DFT results

Calculations on Co2Pt3Ni3 (Cm) with HSE06 yield a magnetic moment per atom of 1.0 μB per atom.